Calculated properties

compound  space group  case  theory  result
Zn3Al5Re4O11N5  R3m  -  DFT-r2SCAN  net magnetization 0.00 Bohr magnetons per atom
sodium pyrosulfate  P-1  -  DFT-r2SCAN  ε∞ (r2SCAN) 2.26
Lu3Y2Ge3  P63/mcm  point defect N_i  DFT-r2SCAN  E_bind (single N interstitial) 3.81 eV; V(host + one N atom) − V(host) -2.5 Å3; net cell magnetic moment change ΔM for one added N atom 0.00 μ_B
ZrMo3Te6I2  P63/mmc  -  r2SCAN+rVV10  enthalpy of formation -0.36 eV per atom